We ran r2SCAN+rVV10 on ZnAlAsSe (R3m) and found that its volume is 22.5 Å³ per atom.
When Ag₁₆Mg₇InO₃₂ (I4̄) is calculated with r2SCAN meta-GGA, the volume is 11.5 Å³ per atom.
We ran HSE06 hybrid DFT on In₃SiCN₃ (Pm) and found that its volume is 13.8 Å³ per atom.
We ran r2SCAN meta-GGA on Lu4GeSe3 (I4/mmm) and found that its volume is 22.6 Å³ per atom.